Hf5TaC6 (space group C2/m) | r2SCAN | shear modulus of elasticity 210 GPa | Young's modulus 498 GPa
NbNiAl (space group Imma, orthorhombic), (1 0 3) facet | r2SCAN | specific surface energy 2.53 J/m2
ZnNi3YB (space group P6/mmm, No. 191) | r2SCAN | ΔH$_{f}$ -0.53 eV atom⁻¹
Fe7Al12 (space group P-1), (1-11) surface | r2SCAN | specific surface energy 1.82 J/m2
K2NiF4-type K2CoF4 (space group I4/mmm) | r2SCAN | calculated min. direct gap 1.82 eV
barium thiosilicate (space group Pnma, orthorhombic) | r2SCAN | magnetization M 0.00 μB/atom
CuAl$_{3}$As$_{2}$Se$_{2}$ (space group P$\bar{4}$m2, tetragonal) | DD-RSH-CAM with spin-orbit coupling | calculated lowest direct band-to-band transition energy minus band gap in DD-RSH-CAM 0.00 eV
Al$_{2}$VO$_{5}$ (space group C2/c, monoclinic) | r²SCAN+U (remark: the magnetic order is undecided) | maximum local magnetic moment 0.78 Bohr magnetons | spontaneous magnetization 0.00 T | min(E$_{non}$-FM) − E$_{FM}$ 0.0 meV per magnetic atom
Fe9Ti7O24 (space group P1) | r²SCAN+U | mass density 4.81 g/cm^3 | energy above the convex hull of competing phases 9 meV per atom
YMgCo$_{2}$Ni$_{2}$ (space group Imm2, orthorhombic) | r2SCAN | magnetization M 0.57 μB/atom
Fe$_{2}$CoSn (space group F$\bar{4}$3m, cubic) | r2SCAN | mass density 9.03 g/cm^3 | energy above the convex hull of competing phases 194 meV per atom | cohesive energy E$_{c}$ 4.26 eV atom⁻¹ | electronic DOS g(E$_{F}$) 0.91 per eV per atom
inverse perovskite lithium barium hydride | r2SCAN | K$_{0}$ 39 GPa
Cs$_{2}$KAsBr$_{6}$ (space group Fm$\bar{3}$m, cubic) | r2SCAN | average volume per atom 38.1 Å³ per atom
Sc$_{3}$Al$_{5}$O$_{12}$ (space group Ia$\bar{3}$d, cubic) | derived from DFT (r²SCAN) | r²SCAN bandgap before the G₀W₀ correction 4.53 eV
Rb2AlH5 (space group Pnma), reaction: release_H2 | the RPA on a reaction (on r²SCAN's orbitals) | RPA H$_{2}$ release energy 0.96 eV per molecule
SnSe$_{3}$ (space group C2/m, monoclinic) | r²SCAN+rVV10 | ΔH$_{f}$ -0.25 eV atom⁻¹